DFT results

- Ti2CoAl3 (space group Cmmm): DFT (PBEsol) density of states N(E) averaged over approximately EF ± 0.2 eV 0.904 states/eV per atom, spin polarization around the Fermi energy -15.74 %, largest on-site spin moment 0.752 μB, MAE per atom (> 0 for easy axis) 0.009 meV/atom, magneto-crystalline anisotropy energy (MAE) per volume (positive values favour an easy axis) 0.104 MJ/m³, local orbital moment on the most magnetic species 0.057 μB
- FeLaSi₃ (space group I4mm), [110] axis strained uniaxially by -3%: SCAN density of states N(E) averaged over approximately EF ± 0.2 eV 0.431 states/eV per atom
- Ag₆Ni (space group I4/mmm): DFT (r2SCAN) density of states N(E) averaged over approximately EF ± 0.2 eV 0.413 states/eV per atom
- PdMn (space group P4/mmm), under an applied pressure of 6 GPa: OFR2 (remark: not the ground state) density of states N(E) averaged over approximately EF ± 0.2 eV 0.356 states/eV per atom, average Fermi velocity 6.832 10⁵ m/s, spin polarization around the Fermi energy -28.53 %, largest on-site spin moment 3.959 μB [lab value: PdMn (CuAuI type, P4/mmm) at ambient pressure: ordered moment 4.4 μB (for Mn, 298 K, neutron diffraction)]
- MoNbC2 (space group P-6m2), at 5 GPa: DFT (PBEsol) density of states N(E) averaged over approximately EF ± 0.2 eV 0.407 states/eV per atom, average Fermi velocity 4.361 10⁵ m/s
- CoRhMnGe (space group F-43m), [111] axis strained uniaxially by +1%: v2-sregTM density of states N(E) averaged over approximately EF ± 0.2 eV 0.258 states/eV per atom, average Fermi velocity 6.352 10⁵ m/s, spin polarization around the Fermi energy 94.49 %, largest on-site spin moment 3.356 μB
- LiRu₂Mn (space group Fm-3m): WC (remark: not the ground state) density of states N(E) averaged over approximately EF ± 0.2 eV 1.151 states/eV per atom, average Fermi velocity 2.522 10⁵ m/s, spin polarization around the Fermi energy 47.83 %, largest on-site spin moment 0.768 μB
- Sc2HfTiRu2Co2 (space group P4mm): DFT (r2SCAN) density of states N(E) averaged over approximately EF ± 0.2 eV 0.391 states/eV per atom, spin polarization around the Fermi energy 39.02 %, largest on-site spin moment 1.240 μB
- Sn₂NbTaY₂ (space group P-4m2): DFT (r2SCAN) density of states N(E) averaged over approximately EF ± 0.2 eV 0.972 states/eV per atom
- AlCd₄Hf₅ (space group P4/mmm), biaxially strained by +1.5% in the (001) plane: AM05 density of states N(E) averaged over approximately EF ± 0.2 eV 0.922 states/eV per atom
- Ru₅Pt₄ (space group I4/mmm), using the Ag₄Ru₅ cell parameters: BLYP (remark: doubtful: the k-mesh, or the interpolation on it, may be too coarse) density of states N(E) averaged over approximately EF ± 0.2 eV 1.268 states/eV per atom
- Ni₂TeSe₆ (space group P-31m): TM (remark: doubtful: it relaxed to a cell whose proportions differ from the given one's by over 8%) density of states N(E) averaged over approximately EF ± 0.2 eV 0.427 states/eV per atom